Calculated properties

1. Ba3Si4Se (space group Pnma): r2SCAN meta-GGA density 3.96 g/cm³, formation energy with respect to competing phases 31 meV per atom, cohesive energy 4.33 eV atom⁻¹